Calculated properties

We ran DFT (LDA) on anatase TiO2 with 1 Sr for Ti and 1 O vacancy in 8 formula units (lowest arrangement found, stress-free, space group P1, the ideal anatase cell's axes a ≤ b) (remark: the same calculation in r2SCAN+rVV10 missed its lab check; the anatase cell is probably only metastable; the anatase cell is partly reconstructed) and found that its a-axis soft-mode frequency is 246 cm-1, its soft-mode frequency along the b axis is 224 cm-1, its frequency of the soft mode polarized along c is 302 cm-1, its a-axis soft-mode contribution normalized to the a-axis ionic dielectric constant is 0.14, its proportion of the ionic dielectric response along b arising from the soft phonon is 0.12 and its Δε_soft/ε_ion along c is 0.09. We ran PBEsol with a finer k-mesh on r2SCAN+rVV10 geometries on a shorted capacitor of polar (Pca21) Hf0.5Zr0.5O2 (001) between Ir(111) electrodes (8 cation planes thick, ordered alloy, fcc Ir strained to fit the film, abrupt single-domain model, polarization counted from cubic fluorite) (remark: the same calculation in r2SCAN+rVV10 missed its lab check; the electrode is strained by up to 6.7%; includes any change in the interface's bonding) and found that its switching-induced shift of the electron injection barrier (P away from minus toward the electrode) is -0.10 eV. We ran DFT-r2SCAN on a Zn atom (bonded to 4 O and 1 H; to 5 O without the defect; 2.07 Å from the defect) at an O vacancy holding one H (charge +1; as H on metal; the missing O was bonded to 1 In, 1 Ga and 1 Zn; nearest metals Ga at 1.7 Å, Zn at 2.1 Å, In at 2.1 Å, In at 3.6 Å and In at 3.8 Å) in amorphous InGaZnO_x (In/Ga/Zn molar ratio 2/1/1) (remark: such values missed their lab check; a learned potential made the glass) and found that its C_Q(⁶⁷Zn) is -16.2 MHz and its electric-field-gradient (EFG) asymmetry η is 0.77. We ran r2SCAN ΔSCF on r2SCAN+rVV10 geometries on a surface Si atom (bonded to 3 O, and to F of the adsorbate; 1.5 Å below the adsorbate-free surface's top heavy atom) beside reacted BF3 (split into BF2 (on O) and F (on Si)) on dehydrated a-SiO2 surface carrying free OH groups (1.4 per nm²) alongside strained, exposed Si atoms (coverage 0.69 per nm²) (remark: its lab check passed, but had no case like this; one small patch, and a learned potential made the glass; the surface is metastable, as it has a lower form; other products may be lower) and found that its Si 2p3/2 core-level binding energy (CLBE, from the surface's pre-adsorption vacuum level, aligned to one measured peak) is 109.31 eV, its silicon 2p3/2 core-electron binding energy shift (ΔCEBE) from the same level in the substrate is 0.50 eV, its Si 2p3/2 initial-state shift vs. the substrate line is 0.17 eV and its Si 2p3/2 XPS shift due to final-state effects, measured from the substrate's own peak is 0.33 eV. When one H2 molecule in amorphous phase of AlN (at one cell's bottleneck, in a ring of 3 Al and 3 N atoms, centred 1.74 Å from the nearest atom of the undisturbed glass, closest contact H to N 1.70 Å) is calculated with r2SCAN+rVV10 (remark: a learned potential made the glass; for the intact gas, which may also react with the glass), the hopping distance for the barrier crossing is 3.2 Å, the net displacement of the most displaced host atom in the barrier-crossing event is 0.2 Å, the energy barrier for that single jump from its higher-energy side at coarser settings is 2.25 eV and the activation energy for that single hop out of the deeper well (coarser computational settings) is 2.28 eV. When layered hexagonal AlN doped with 8.33 cat% Lu, held flat (clamped to the wurtzite phase's (0001) plane at -1% biaxial strain, one quasi-random Al44Lu4N48 cell) is calculated with r2SCAN+rVV10, the cell volume per cation is 19.18 Å3, the c/a axial ratio is 1.451 and the half the trace of the in-plane stress tensor (tensile positive) is -39.2 GPa. We ran HSE06-D3//r2SCAN+rVV10 on CoCp(CO)2 adsorbed on fluorinated monoclinic HfO2(001), with 7.6 bridging F per nm² (coverage 0.95 per nm², intact) (remark: not checked against measurements; one of several forms of this termination; the surface is metastable, as it has a lower form) and found that its adsorption energy (negative if bound) is -0.94 eV. We ran rev-vdW-DF2 on the cyclo[C(CHCH3)CHCHCHCH] ring adsorbed on Si-terminated IrSi(011) (b < a < c setting) and found that its change in zero-point energy upon adsorption is 0.05 eV, its net adsorbate charge (Bader partitioning of the electron density) is -1.08 e, its work function shift on adsorption at 1 adsorbate per 1.57 nm² is -0.33 eV and its highest harmonic wavenumber of the adsorbate is 3118 cm-1.